Simulation summary

DFT-r2SCAN gives Pt1 Ru1 Sc2 (P4/mmm) an electric field gradient V<sub>zz</sub> at Pt of 21.6 ×10²¹ V/m² and a platinum electric field gradient (EFG) asymmetry parameter of 0.00.

r²SCAN with HSE06 band edges predicts that a zirconium substitutional on bismuth in cesium hexafluorobismuthate (R-3) (in the growth that favours it most) has a ΔH<sub>f</sub> (E<sub>F</sub> = E<sub>VBM</sub> + E<sub>g</sub>/2) of 2.18 eV.

r²SCAN+rVV10 predicts that Br1 O1 Pa1 (P2/m) has an electron occupation of the 4p subshell per bromine atom of 5.2 and a band center ε_4p − E<sub>VBM</sub> of occupied Br states of -4.81 eV.

DFT-r2SCAN gives the 197Au Mössbauer effect in Au1 Mo1 V2 (P4/nmm) an Au quadrupole splitting of -1.19 mm/s, an electric field gradient V<sub>zz</sub> at Au of -11.2 ×10²¹ V/m² and a gold electric field gradient (EFG) asymmetry parameter of 0.00.

r²SCAN with HSE06 band edges gives a manganese substitutional on zirconium in O8 P2 Sr1 Zr1 (P-1) (in the growth that favours it most) (remark: further charges may be stable) a ΔH<sub>f</sub> (E<sub>F</sub> = E<sub>VBM</sub> + E<sub>g</sub>/2) of 0.86 eV.

DFT-r2SCAN gives ordered KHg<sub>0.5</sub>Cd<sub>0.5</sub>F<sub>3</sub> (P2<sub>1</sub>/c) a magnitude of e²qQ/h at the Hg site of 24.5 MHz and a Hg NQR frequency ν<sub>NQR</sub> (highest line) of 13.0 MHz.

r²SCAN+SOC predicts that Fe2CoPt8 (C2/m) has a MAE density of 1.18 MJ/m³, a magnetocrystalline anisotropy (MCA) of 0.39 meV per magnetic atom, a μ₀H_a of 3.5 T, a dimensionless magnetic hardness (κ) of 1.44 and an upper bound on (BH)_max of 142 kJ/m³.

DFT-r2SCAN predicts that Au1 Sc1 Zn1 (Immm) has an electric field gradient V<sub>zz</sub> at Au of 41.6 ×10²¹ V/m² and a gold electric field gradient (EFG) asymmetry parameter of 0.07.

DFT-r2SCAN predicts that Ir1 Ni2 Pd1 (Pmmm) has a magnitude of e²qQ/h at the Ir site of 144 MHz, an Ir NQR frequency ν<sub>NQR</sub> (highest line) of 72.0 MHz and a palladium electric field gradient (EFG) asymmetry parameter of 0.37.

r²SCAN+SOC gives Au1 Mn4 Ti5 (P4/mmm) a MAE density of -0.019 MJ/m³ and a magnetocrystalline anisotropy (MCA) of -0.0042 meV per magnetic atom.

r²SCAN+SOC gives Cr3 Fe1 Zr2 (C2/m) a μ<sub>orb</sub> of Fe (spins ∥ b) of 0.046 μ_B, an orbital moment per Zr atom for M ∥ [0.31 0 1] of 0.002 μ_B and an orbital moment per Fe atom for M ∥ [0.31 0 1] of 0.044 μ_B.

HSE06+SOC gives electrons as charge carriers in Ga2 Th1 (P6/mmm) a 600 K Seebeck coefficient when doped to 1e+18 carriers per cubic centimeter of -68 μV/K, a 600 K Seebeck coefficient when doped to 1e+19 carriers per cubic centimeter of -68 μV/K, a 600 K Seebeck coefficient when doped to 1e+20 carriers per cubic centimeter of -67 μV/K and a 600 K Seebeck coefficient when doped to 1e+21 carriers per cubic centimeter of -54 μV/K.